First-principles data

LDA gives ScSb3Se4Te2 in No. 8 (-3% [010] uniaxial strain, lateral dimensions fixed) a harmonic mean of the directional hole effective masses of 0.459 m_e. rev-vdW-DF2 predicts that PtTaTe5 in No. 63 (biaxially strained by +3% in the (010) plane, cell otherwise fixed) has an average DOS within approximately ±0.4 eV of the Fermi level of 0.351 states/eV per atom, a total energy per atom referenced to zero strain of 22.33 meV/atom and an average in-plane normal stress (+ tensile, − compressive) of 3.922 GPa. AM05 gives Ti4Mn3Rh in P4/mmm (-3% uniaxial strain along [110]) an average DOS within approximately ±0.2 eV of the Fermi level of 0.854 states/eV per atom. HSE06 predicts that Ti2C in No. 164 (cell parameters taken from Zr2C) has an average DOS within approximately ±0.2 eV of the Fermi level of 0.625 states/eV per atom and a mean Fermi speed of 3.046 10⁵ m/s. HSE06 gives Nb2MoReSe8 in P3m1 (-2% biaxial strain in the (0001) plane) a theoretical energy band gap of 0.00 eV. PBEsol gives half-Heusler BiNiY in No. 216 ((001) in-plane biaxial strain of -2%) a minimum optical phonon frequency ω_min at the Γ point (imaginary modes negative) of 150.2 cm⁻¹. r2SCAN predicts that La3Pd4Cu4 in Immm (+1% uniaxial strain along [100]) has a longest center-to-vertex distance in the La coordination polyhedron of 3.197 angstrom and an average lateral strain of -0.391 %. LDA predicts that Ru2CuAg3 in No. 38 ((001) in-plane biaxial strain of +0.75%) has an average DOS within approximately ±0.2 eV of the Fermi level of 1.379 states/eV per atom and a highest spin moment of any atom of 0.001 Bohr magnetons. r²SCAN+D3(BJ) gives Bi4RuBr2 in No. 87 (biaxially strained by +3% in the (110) plane, cell otherwise fixed) (remark: doubtful) a harmonic mean of the directional hole effective masses of 3.054 m_e. PBEsol+SOC predicts that MnZn2InN in P4/mmm has an average DOS within approximately ±0.2 eV of the Fermi level of 0.430 states/eV per atom, a highest spin moment of any atom of 3.145 Bohr magnetons and a magnitude of the largest atomic orbital magnetic moment of 0.049 Bohr magnetons. r2SCAN predicts that SnSrCs2GeS4 in No. 8 has an average S-site bond length (first coordination sphere) of 2.601 angstrom. PBEsol gives CoRuMoNb in No. 216 (uniaxial strain ε = -1.2% along [111]) an average DOS within approximately ±0.2 eV of the Fermi level of 1.530 states/eV per atom, a mean Fermi speed of 1.899 10⁵ m/s, a spin polarization around the Fermi energy of -29.65 %, a highest spin moment of any atom of 0.404 Bohr magnetons, a MCA energy (positive for easy-axis anisotropy) of 0.009 meV/atom and a magnetocrystalline anisotropy energy density (positive for an easy axis) of 0.101 MJ/m³. PBEsol gives ZnMnGe in P4/nmm (on the lattice of MgMnGe) a magnetization M of 0.72 μB/atom. PET-OMat-S (machine-learned potential) predicts that CrZr2N in No. 194 (remark: not the ground state) has an elastic stiffness coefficient c44 of 47.43 GPa, a Poisson's ratio (Hill) of 0.260, a longitudinal sound velocity v_l (polycrystalline) of 5.437 km/s, a speed of sound (shear waves, polycrystal) of 3.095 km/s and a θ_D^el of 405.1 K. SevenNet-l3i5 (machine-learned potential) predicts that SnCo4Mn3 in No. 123 has a Hill-averaged shear modulus G_H of 68.53 GPa, an E_Hill of 169.2 GPa, an elastic stiffness coefficient c11 of 165.4 GPa, an elastic stiffness coefficient c12 of 77.84 GPa, an elastic stiffness coefficient c13 of 81.55 GPa and an elastic stiffness coefficient c33 of 145.4 GPa. SevenNet-0 (machine-learned potential) gives Zn2NiIr2Zr3Mg in No. 38 (remark: doubtful: it relaxed to a cell whose proportions differ from the given one's by over 8%) a bulk modulus of 125 GPa.